Relaxed structures from a DFT study of O3 adsorbed on GaN(0001), with three F for every four top Ga atoms

They can include metastable forms and reference structures, such as a clean host or a free molecule. Learned potentials proposed many of the starting structures, and made any amorphous part.

A slab (F9Ga48H9N48O3), relaxed in r2SCAN+rVV10 with the first 57 atoms held:
117
Lattice="11.0056 0 0 -5.5028 9.5311 0 0 0 28" pbc="T T F"
H 1.827 0.012 5
H -0.903 1.589 5
H 1.827 3.165 5
H 7.33 3.189 5
H 4.599 4.766 5
H 7.33 6.342 5
H 1.827 6.366 5
H -0.903 7.943 5
H 1.827 9.519 5
N 7.339 0.003 6.02
N 4.586 1.589 5.953
N 10.085 1.589 6.02
N 1.836 3.18 6.02
N 7.339 3.174 6.02
N -0.917 4.766 5.953
N 4.582 4.766 6.02
N -3.667 6.357 6.02
N 1.836 6.351 6.02
N -0.921 7.943 6.02
N 4.586 7.943 5.953
N -3.667 9.528 6.02
Ga 3.708 0.068 6.603
Ga 0.917 1.589 6.64
Ga 6.341 1.589 6.603
Ga 3.708 3.109 6.603
Ga -1.795 3.245 6.603
Ga 0.839 4.766 6.603
Ga 6.42 4.766 6.64
Ga -1.795 6.286 6.603
Ga 3.708 6.422 6.603
Ga 0.917 7.943 6.64
Ga 6.341 7.943 6.603
Ga 3.708 9.463 6.603
N 3.668 0 8.559
N 9.171 0 8.559
N 0.917 1.589 8.559
N 6.42 1.589 8.559
N -1.834 3.177 8.559
N 3.668 3.177 8.559
N 0.917 4.766 8.559
N 6.42 4.766 8.559
N -1.834 6.354 8.559
N 3.668 6.354 8.559
N -4.586 7.943 8.559
N 0.917 7.943 8.559
Ga 1.834 0 9.197
Ga 7.337 0 9.197
Ga -0.917 1.589 9.197
Ga 4.586 1.589 9.197
Ga 1.834 3.177 9.197
Ga 7.337 3.177 9.197
Ga -0.917 4.766 9.197
Ga 4.586 4.766 9.197
Ga -3.668 6.354 9.197
Ga 1.834 6.354 9.197
Ga -0.917 7.943 9.197
Ga 4.586 7.943 9.197
N 4.593 1.582 11.093
N 1.801 3.148 11.139
N 7.314 3.196 11.108
N -0.909 4.769 11.122
N 4.577 4.768 11.124
N -0.898 7.931 11.121
N 1.826 0.006 11.159
N 7.341 0 11.151
N 10.089 1.578 11.161
N 1.849 6.348 11.153
N -3.659 6.358 11.151
N 4.593 7.946 11.183
Ga 3.689 0 11.742
Ga 3.655 3.154 11.72
Ga 9.145 3.187 11.738
Ga 6.409 1.61 11.774
Ga 0.917 4.752 11.79
Ga 6.403 4.771 11.796
Ga 3.685 6.343 11.828
Ga -1.81 6.352 11.793
Ga -4.566 7.941 11.843
Ga 0.923 7.938 11.795
Ga 9.163 0.003 11.851
Ga 0.901 1.572 11.884
N 3.638 3.102 13.594
N 9.084 3.24 13.621
N -1.74 9.53 13.624
N 6.392 1.654 13.678
N 0.923 4.745 13.731
N 6.356 4.802 13.719
N -1.755 6.349 13.731
N 0.953 7.927 13.742
N 9.141 0.017 13.843
N 3.702 6.318 13.81
N -4.527 7.931 13.819
N 0.876 1.552 13.907
Ga 1.852 6.316 14.321
Ga 7.238 0.093 14.373
Ga 4.58 1.611 14.416
Ga 9.954 1.736 14.438
Ga 1.892 3.173 14.432
Ga 4.525 4.606 14.377
Ga -0.916 4.694 14.376
Ga -3.571 6.289 14.363
Ga -0.909 7.991 14.438
Ga 4.62 7.95 14.404
Ga 7.296 3.225 14.464
Ga -3.479 9.518 14.452
F 5.42 3.239 15.633
F 5.76 0.006 15.686
F 3.001 1.447 15.658
F 8.253 1.859 15.669
F -0.347 3.358 15.704
F 2.809 4.325 15.7
F 8.037 4.949 15.685
F -2.582 8.197 15.683
O -0.316 6.577 15.998
F 4.691 7.953 16.176
O 1.868 6.754 16.288
O 0.665 6.891 16.818

A slab (F9Ga48H9N48O3), relaxed in r2SCAN+rVV10 with the first 57 atoms held:
117
Lattice="11.0056 0 0 -5.5028 9.5311 0 0 0 28" pbc="T T F"
H 1.827 0.012 5
H -0.903 1.589 5
H 1.827 3.165 5
H 7.33 3.189 5
H 4.599 4.766 5
H 7.33 6.342 5
H 1.827 6.366 5
H -0.903 7.943 5
H 1.827 9.519 5
N 7.339 0.003 6.02
N 4.586 1.589 5.953
N 10.085 1.589 6.02
N 1.836 3.18 6.02
N 7.339 3.174 6.02
N -0.917 4.766 5.953
N 4.582 4.766 6.02
N -3.667 6.357 6.02
N 1.836 6.351 6.02
N -0.921 7.943 6.02
N 4.586 7.943 5.953
N -3.667 9.528 6.02
Ga 3.708 0.068 6.603
Ga 0.917 1.589 6.64
Ga 6.341 1.589 6.603
Ga 3.708 3.109 6.603
Ga -1.795 3.245 6.603
Ga 0.839 4.766 6.603
Ga 6.42 4.766 6.64
Ga -1.795 6.286 6.603
Ga 3.708 6.422 6.603
Ga 0.917 7.943 6.64
Ga 6.341 7.943 6.603
Ga 3.708 9.463 6.603
N 3.668 0 8.559
N 9.171 0 8.559
N 0.917 1.589 8.559
N 6.42 1.589 8.559
N -1.834 3.177 8.559
N 3.668 3.177 8.559
N 0.917 4.766 8.559
N 6.42 4.766 8.559
N -1.834 6.354 8.559
N 3.668 6.354 8.559
N -4.586 7.943 8.559
N 0.917 7.943 8.559
Ga 1.834 0 9.197
Ga 7.337 0 9.197
Ga -0.917 1.589 9.197
Ga 4.586 1.589 9.197
Ga 1.834 3.177 9.197
Ga 7.337 3.177 9.197
Ga -0.917 4.766 9.197
Ga 4.586 4.766 9.197
Ga -3.668 6.354 9.197
Ga 1.834 6.354 9.197
Ga -0.917 7.943 9.197
Ga 4.586 7.943 9.197
N 1.839 0.013 11.144
N 4.616 1.594 11.131
N 1.837 3.152 11.116
N -0.943 4.741 11.115
N 4.571 4.79 11.105
N -3.673 6.373 11.105
N 1.813 6.357 11.139
N -0.896 7.945 11.126
N -0.916 1.585 11.19
N 7.329 3.176 11.151
N 4.59 7.938 11.175
N 1.843 9.526 11.198
Ga 3.685 3.189 11.727
Ga 0.896 4.737 11.712
Ga 6.404 4.793 11.732
Ga -1.837 6.352 11.72
Ga 3.689 0.008 11.756
Ga 0.929 1.589 11.834
Ga 9.15 3.178 11.838
Ga 3.639 6.346 11.804
Ga 0.912 7.932 11.848
Ga -4.561 7.951 11.805
Ga 6.427 1.597 11.853
Ga 3.685 9.517 11.864
N 3.707 3.225 13.625
N 0.846 4.655 13.603
N 6.362 4.873 13.613
N -1.844 6.346 13.612
N 3.75 0.018 13.67
N 0.969 1.606 13.819
N 9.114 3.191 13.827
N 3.568 6.33 13.76
N 0.896 7.895 13.844
N -4.504 7.972 13.762
N 6.433 1.621 13.856
N 3.723 9.486 13.876
Ga 1.935 3.231 14.308
Ga -0.946 4.824 14.332
Ga -0.988 7.894 14.345
Ga 1.979 0.021 14.414
Ga -0.898 1.616 14.429
Ga 4.541 1.664 14.353
Ga 7.224 3.359 14.421
Ga 4.596 4.778 14.402
Ga 1.706 6.178 14.384
Ga -3.622 6.329 14.361
Ga 4.662 7.816 14.355
Ga 1.84 9.511 14.441
F 2.478 4.597 15.644
F 3.221 1.586 15.726
F 5.516 3.543 15.668
F 7.981 4.956 15.654
F -0.027 5.912 15.668
F 5.244 6.643 15.746
F -2.236 7.948 15.749
O -4.601 9.375 16.133
F -0.756 1.961 16.177
F 1.76 9.44 16.208
O 1.298 0.402 17.281
O 0.455 0.429 18.155

A slab (F9Ga48H9N48O3), relaxed in r2SCAN+rVV10 with the first 57 atoms held:
117
Lattice="11.0056 0 0 -5.5028 9.5311 0 0 0 28" pbc="T T F"
H 1.827 0.012 5
H -0.903 1.589 5
H 1.827 3.165 5
H 7.33 3.189 5
H 4.599 4.766 5
H 7.33 6.342 5
H 1.827 6.366 5
H -0.903 7.943 5
H 1.827 9.519 5
N 7.339 0.003 6.02
N 4.586 1.589 5.953
N 10.085 1.589 6.02
N 1.836 3.18 6.02
N 7.339 3.174 6.02
N -0.917 4.766 5.953
N 4.582 4.766 6.02
N -3.667 6.357 6.02
N 1.836 6.351 6.02
N -0.921 7.943 6.02
N 4.586 7.943 5.953
N -3.667 9.528 6.02
Ga 3.708 0.068 6.603
Ga 0.917 1.589 6.64
Ga 6.341 1.589 6.603
Ga 3.708 3.109 6.603
Ga -1.795 3.245 6.603
Ga 0.839 4.766 6.603
Ga 6.42 4.766 6.64
Ga -1.795 6.286 6.603
Ga 3.708 6.422 6.603
Ga 0.917 7.943 6.64
Ga 6.341 7.943 6.603
Ga 3.708 9.463 6.603
N 3.668 0 8.559
N 9.171 0 8.559
N 0.917 1.589 8.559
N 6.42 1.589 8.559
N -1.834 3.177 8.559
N 3.668 3.177 8.559
N 0.917 4.766 8.559
N 6.42 4.766 8.559
N -1.834 6.354 8.559
N 3.668 6.354 8.559
N -4.586 7.943 8.559
N 0.917 7.943 8.559
Ga 1.834 0 9.197
Ga 7.337 0 9.197
Ga -0.917 1.589 9.197
Ga 4.586 1.589 9.197
Ga 1.834 3.177 9.197
Ga 7.337 3.177 9.197
Ga -0.917 4.766 9.197
Ga 4.586 4.766 9.197
Ga -3.668 6.354 9.197
Ga 1.834 6.354 9.197
Ga -0.917 7.943 9.197
Ga 4.586 7.943 9.197
N 7.345 0.026 11.14
N -0.907 1.576 11.136
N 4.565 1.575 11.121
N 1.804 3.166 11.114
N 7.309 3.188 11.119
N -0.938 4.778 11.121
N 4.598 4.774 11.139
N 1.842 6.325 11.14
N -0.876 7.943 11.142
N -3.66 6.361 11.156
N 4.563 7.942 11.18
N -3.654 9.518 11.153
Ga 3.643 3.175 11.733
Ga 9.151 3.175 11.732
Ga 9.159 0.021 11.844
Ga 0.926 1.58 11.802
Ga 6.386 1.61 11.791
Ga 0.883 4.74 11.793
Ga 6.426 4.769 11.816
Ga 3.658 6.329 11.841
Ga -1.809 6.374 11.808
Ga 0.976 7.94 11.788
Ga 6.409 7.943 11.79
Ga -1.805 9.511 11.815
N 3.595 3.189 13.608
N 9.118 3.167 13.61
N 0.939 1.542 13.747
N 6.316 1.67 13.702
N 0.808 4.687 13.707
N 1.114 7.942 13.693
N 9.161 0.059 13.831
N 6.439 4.801 13.779
N 3.66 6.296 13.822
N -1.779 6.423 13.764
N 6.398 7.941 13.76
N -1.766 9.473 13.782
Ga -3.609 6.377 14.319
Ga -3.605 9.521 14.314
Ga 7.266 0.161 14.433
Ga -0.91 1.711 14.356
Ga 4.492 1.678 14.422
Ga 4.572 4.646 14.362
Ga -1.013 4.715 14.403
Ga 1.767 6.2 14.43
Ga -0.66 7.947 14.415
Ga 4.53 7.943 14.373
Ga 1.837 3.174 14.488
Ga 7.366 3.182 14.484
F 7.979 1.722 15.69
F 2.936 1.786 15.669
F -0.158 2.912 15.686
F 5.272 3.381 15.681
F -2.519 4.572 15.675
F 2.484 4.664 15.684
F 0.195 6.533 15.682
F 0.228 9.363 15.691
F 4.456 7.925 16.152
O -3.636 6.836 16.305
O -3.754 9.092 16.299
O -4.067 7.948 16.865

A slab (F9Ga48H9N48O3), relaxed in r2SCAN+rVV10 with the first 57 atoms held:
117
Lattice="11.0056 0 0 -5.5028 9.5311 0 0 0 28" pbc="T T F"
H 1.827 0.012 5
H -0.903 1.589 5
H 1.827 3.165 5
H 7.33 3.189 5
H 4.599 4.766 5
H 7.33 6.342 5
H 1.827 6.366 5
H -0.903 7.943 5
H 1.827 9.519 5
N 7.339 0.003 6.02
N 4.586 1.589 5.953
N 10.085 1.589 6.02
N 1.836 3.18 6.02
N 7.339 3.174 6.02
N -0.917 4.766 5.953
N 4.582 4.766 6.02
N -3.667 6.357 6.02
N 1.836 6.351 6.02
N -0.921 7.943 6.02
N 4.586 7.943 5.953
N -3.667 9.528 6.02
Ga 3.708 0.068 6.603
Ga 0.917 1.589 6.64
Ga 6.341 1.589 6.603
Ga 3.708 3.109 6.603
Ga -1.795 3.245 6.603
Ga 0.839 4.766 6.603
Ga 6.42 4.766 6.64
Ga -1.795 6.286 6.603
Ga 3.708 6.422 6.603
Ga 0.917 7.943 6.64
Ga 6.341 7.943 6.603
Ga 3.708 9.463 6.603
N 3.668 0 8.559
N 9.171 0 8.559
N 0.917 1.589 8.559
N 6.42 1.589 8.559
N -1.834 3.177 8.559
N 3.668 3.177 8.559
N 0.917 4.766 8.559
N 6.42 4.766 8.559
N -1.834 6.354 8.559
N 3.668 6.354 8.559
N -4.586 7.943 8.559
N 0.917 7.943 8.559
Ga 1.834 0 9.197
Ga 7.337 0 9.197
Ga -0.917 1.589 9.197
Ga 4.586 1.589 9.197
Ga 1.834 3.177 9.197
Ga 7.337 3.177 9.197
Ga -0.917 4.766 9.197
Ga 4.586 4.766 9.197
Ga -3.668 6.354 9.197
Ga 1.834 6.354 9.197
Ga -0.917 7.943 9.197
Ga 4.586 7.943 9.197
N 1.832 0.005 11.146
N 4.615 1.593 11.112
N 1.815 3.157 11.127
N 7.339 3.181 11.147
N -0.922 4.741 11.127
N 4.564 4.782 11.111
N -3.681 6.38 11.111
N -0.888 7.93 11.11
N 7.332 -0.001 11.182
N -0.914 1.59 11.182
N 1.836 6.359 11.161
N 4.589 7.939 11.185
Ga 3.663 3.171 11.706
Ga 6.402 4.788 11.714
Ga -1.837 6.346 11.702
Ga -1.807 9.528 11.705
Ga 9.172 0 11.84
Ga 0.925 1.581 11.85
Ga 6.423 1.606 11.833
Ga 9.16 3.182 11.843
Ga 0.912 4.754 11.773
Ga 3.664 6.347 11.839
Ga 0.914 7.934 11.84
Ga -4.574 7.955 11.837
N 3.662 3.155 13.596
N 6.349 4.862 13.598
N -1.851 6.338 13.591
N -1.719 9.517 13.589
N 0.893 4.72 13.696
N 0.961 1.561 13.84
N 6.416 1.65 13.828
N 9.125 3.205 13.834
N 3.65 6.315 13.836
N 0.891 7.91 13.837
N -4.531 7.97 13.83
N 3.663 9.527 13.807
Ga 4.527 1.615 14.309
Ga 4.571 4.663 14.317
Ga -3.615 6.32 14.312
Ga -1.001 7.881 14.307
Ga 2.048 0.001 14.417
Ga 7.317 0.02 14.407
Ga -0.914 1.599 14.433
Ga 1.895 3.186 14.36
Ga 7.231 3.364 14.416
Ga -0.938 4.828 14.356
Ga 1.778 6.272 14.422
Ga 4.608 7.933 14.421
F 3.139 1.335 15.661
F 5.469 3.545 15.65
F 7.872 4.982 15.659
F -2.398 8.085 15.653
F 2.5 4.143 15.81
F -0.358 5.875 15.779
F 7.094 0.03 16.174
F -0.818 1.813 16.183
F 4.736 7.827 16.183
O 2.277 6.583 16.383
O 1.397 7.255 17.111
O 1.706 7.425 18.27

A slab (F9Ga48H9N48O3, net moment 1 μB), relaxed in r2SCAN+rVV10 with the first 57 atoms held:
117
Lattice="11.0056 0 0 -5.5028 9.5311 0 0 0 28" pbc="T T F"
H 1.827 0.012 5
H -0.903 1.589 5
H 1.827 3.165 5
H 7.33 3.189 5
H 4.599 4.766 5
H 7.33 6.342 5
H 1.827 6.366 5
H -0.903 7.943 5
H 1.827 9.519 5
N 7.339 0.003 6.02
N 4.586 1.589 5.953
N 10.085 1.589 6.02
N 1.836 3.18 6.02
N 7.339 3.174 6.02
N -0.917 4.766 5.953
N 4.582 4.766 6.02
N -3.667 6.357 6.02
N 1.836 6.351 6.02
N -0.921 7.943 6.02
N 4.586 7.943 5.953
N -3.667 9.528 6.02
Ga 3.708 0.068 6.603
Ga 0.917 1.589 6.64
Ga 6.341 1.589 6.603
Ga 3.708 3.109 6.603
Ga -1.795 3.245 6.603
Ga 0.839 4.766 6.603
Ga 6.42 4.766 6.64
Ga -1.795 6.286 6.603
Ga 3.708 6.422 6.603
Ga 0.917 7.943 6.64
Ga 6.341 7.943 6.603
Ga 3.708 9.463 6.603
N 3.668 0 8.559
N 9.171 0 8.559
N 0.917 1.589 8.559
N 6.42 1.589 8.559
N -1.834 3.177 8.559
N 3.668 3.177 8.559
N 0.917 4.766 8.559
N 6.42 4.766 8.559
N -1.834 6.354 8.559
N 3.668 6.354 8.559
N -4.586 7.943 8.559
N 0.917 7.943 8.559
Ga 1.834 0 9.197
Ga 7.337 0 9.197
Ga -0.917 1.589 9.197
Ga 4.586 1.589 9.197
Ga 1.834 3.177 9.197
Ga 7.337 3.177 9.197
Ga -0.917 4.766 9.197
Ga 4.586 4.766 9.197
Ga -3.668 6.354 9.197
Ga 1.834 6.354 9.197
Ga -0.917 7.943 9.197
Ga 4.586 7.943 9.197
N 1.841 0.004 11.147
N 7.346 0.014 11.14
N 4.578 1.571 11.1
N 1.802 3.162 11.145
N 7.311 3.211 11.117
N -0.913 4.767 11.119
N 4.59 4.761 11.146
N -3.669 6.355 11.144
N -0.886 7.932 11.122
N -0.909 1.575 11.152
N 1.843 6.338 11.157
N 4.567 7.942 11.169
Ga 3.655 3.147 11.745
Ga 9.149 3.182 11.734
Ga 9.162 0.01 11.849
Ga 6.4 1.615 11.758
Ga 0.897 4.753 11.823
Ga 3.675 6.331 11.838
Ga -1.819 6.352 11.775
Ga -4.588 7.947 11.797
Ga 0.946 7.947 11.793
Ga -1.809 9.513 11.777
Ga 0.917 1.569 11.862
Ga 6.412 4.785 11.853
N 6.369 1.68 13.643
N 3.63 3.083 13.622
N 9.102 3.211 13.611
N -1.77 6.369 13.686
N -4.589 7.966 13.719
N 1.02 7.964 13.724
N -1.739 9.472 13.685
N 9.151 0.043 13.844
N 0.915 1.539 13.849
N 0.867 4.752 13.78
N 6.391 4.843 13.824
N 3.687 6.298 13.822
Ga 7.26 0.168 14.394
Ga -0.974 1.739 14.407
Ga 1.87 3.182 14.44
Ga 4.52 4.593 14.419
Ga -0.999 4.713 14.446
Ga 1.838 6.321 14.361
Ga -3.55 6.433 14.405
Ga -0.808 7.937 14.372
Ga 4.6 7.951 14.381
Ga 4.582 1.59 14.48
Ga 7.327 3.218 14.459
Ga -3.508 9.495 14.452
F 5.742 0.127 15.671
F 2.935 1.346 15.685
F 8.095 1.826 15.658
F -0.314 3.123 15.692
F 5.348 3.187 15.659
F 2.789 4.313 15.72
F -2.643 4.824 15.652
F -2.996 7.941 15.687
O -0.395 6.706 15.921
F 4.735 7.943 16.148
O 1.818 6.8 16.3
O 0.613 7.04 16.791

A slab (F9Ga48H9N48), relaxed in r2SCAN+rVV10 with the first 57 atoms held:
114
Lattice="11.0056 0 0 -5.5028 9.5311 0 0 0 28" pbc="T T F"
H 1.827 0.012 5
H -0.903 1.589 5
H 1.827 3.165 5
H 7.33 3.189 5
H 4.599 4.766 5
H 7.33 6.342 5
H 1.827 6.366 5
H -0.903 7.943 5
H 1.827 9.519 5
N 7.339 0.003 6.02
N 4.586 1.589 5.953
N 10.085 1.589 6.02
N 1.836 3.18 6.02
N 7.339 3.174 6.02
N -0.917 4.766 5.953
N 4.582 4.766 6.02
N -3.667 6.357 6.02
N 1.836 6.351 6.02
N -0.921 7.943 6.02
N 4.586 7.943 5.953
N -3.667 9.528 6.02
Ga 3.708 0.068 6.603
Ga 0.917 1.589 6.64
Ga 6.341 1.589 6.603
Ga 3.708 3.109 6.603
Ga -1.795 3.245 6.603
Ga 0.839 4.766 6.603
Ga 6.42 4.766 6.64
Ga -1.795 6.286 6.603
Ga 3.708 6.422 6.603
Ga 0.917 7.943 6.64
Ga 6.341 7.943 6.603
Ga 3.708 9.463 6.603
N 3.668 0 8.559
N 9.171 0 8.559
N 0.917 1.589 8.559
N 6.42 1.589 8.559
N -1.834 3.177 8.559
N 3.668 3.177 8.559
N 0.917 4.766 8.559
N 6.42 4.766 8.559
N -1.834 6.354 8.559
N 3.668 6.354 8.559
N -4.586 7.943 8.559
N 0.917 7.943 8.559
Ga 1.834 0 9.197
Ga 7.337 0 9.197
Ga -0.917 1.589 9.197
Ga 4.586 1.589 9.197
Ga 1.834 3.177 9.197
Ga 7.337 3.177 9.197
Ga -0.917 4.766 9.197
Ga 4.586 4.766 9.197
Ga -3.668 6.354 9.197
Ga 1.834 6.354 9.197
Ga -0.917 7.943 9.197
Ga 4.586 7.943 9.197
N 4.568 1.609 11.111
N 10.061 1.565 11.121
N 1.817 3.172 11.14
N 7.327 3.205 11.11
N -0.895 4.755 11.121
N -3.659 6.365 11.141
N -0.878 7.957 11.121
N -3.671 9.509 11.119
N 4.593 4.759 11.173
N 1.839 6.353 11.194
N 4.587 7.937 11.195
N 1.833 9.53 11.156
Ga 3.678 0.01 11.727
Ga 0.893 1.561 11.723
Ga 6.403 1.616 11.731
Ga 9.159 3.174 11.727
Ga -1.797 6.362 11.716
Ga 3.642 3.166 11.806
Ga 0.914 4.752 11.838
Ga 6.443 4.784 11.813
Ga -4.572 7.938 11.836
Ga 3.68 6.337 11.859
Ga 0.929 7.955 11.857
Ga 3.653 9.528 11.85
N 3.689 0.034 13.629
N 0.834 1.483 13.615
N 6.355 1.698 13.617
N 9.131 3.175 13.63
N -1.702 6.374 13.61
N 3.574 3.147 13.769
N 0.893 4.71 13.834
N 6.494 4.831 13.777
N -4.526 7.935 13.832
N 9.125 0.007 13.852
N 3.702 6.297 13.858
N 0.933 7.985 13.858
Ga 1.912 0.045 14.313
Ga -0.958 1.657 14.339
Ga -0.996 4.721 14.312
Ga -0.958 8.012 14.337
Ga 7.229 0.188 14.426
Ga 4.584 1.581 14.391
Ga 1.708 3.002 14.382
Ga 7.345 3.171 14.388
Ga 4.651 4.648 14.353
Ga 1.83 6.332 14.437
Ga -3.453 6.378 14.382
Ga 4.607 7.938 14.434
F 2.462 1.415 15.643
F -2.444 4.934 15.646
F 5.477 0.357 15.665
F 7.957 1.783 15.664
F -0.077 2.776 15.667
F 5.291 3.525 15.748
F -2.371 7.806 15.665
F 1.696 6.242 16.197
F 4.76 8.031 16.192
